Computed values

AgCl₆LaRb₂ (Fm3̄m, cubic) by GGA-PBEsol => volume 31.2 Å³ per atom
Hg3S2Se (R3m) by HSE => volume 27.1 Å³ per atom
Zr6CrAs2 (P-62m) by SevenNet-0 (machine-learned potential) => volume 20.3 Å³ per atom
Co₃Pt (I4/mmm, tetragonal), -4.5% uniaxial strain along [001] by MACE-MPA-0 (machine-learned potential) => volume 12.2 Å³ per atom
Mn₃Ta₄ (I4/mmm, tetragonal) by r²SCAN => volume 14.7 Å³ per atom
HfPt₂S₁₀Ta₂ (C2/m, monoclinic) by r2SCAN+D3(BJ) => volume 20.0 Å³ per atom
Al₂BaNbO₆ (I4̄2m, tetragonal), at 2 GPa by r²SCAN => volume 10.5 Å³ per atom
CsHTe (P2₁/m, monoclinic), at 0.5 GPa by GGA-PBEsol => volume 33.4 Å³ per atom
Mg2Mn2S3Te (R3m) by HSE => volume 25.1 Å³ per atom
PdPt₆ (C2/m, monoclinic) by GGA-PBEsol => volume 14.9 Å³ per atom
Hg₃Ni₆TaV₂ (Cmmm, orthorhombic) by PET-OMat-S (machine-learned potential) => volume 14.4 Å³ per atom
CScTeY (P6₃mc, hexagonal) by LDA => volume 19.0 Å³ per atom
Y4LuSb5 (I4/m) by r²SCAN => volume 29.6 Å³ per atom
ordered Sn₀.₅Ge₀.₄₃₇₅Si₀.₀₆₂₅ (P3m1, trigonal), +1% biaxial strain in the (11-20) plane by PET-OMat-S (machine-learned potential) => volume 30.3 Å³ per atom
AsCdSbSn (Cc, monoclinic), -2% uniaxial strain along [001] by r²SCAN => volume 31.3 Å³ per atom
AuZnAs (P63mc) by WC => volume 20.2 Å³ per atom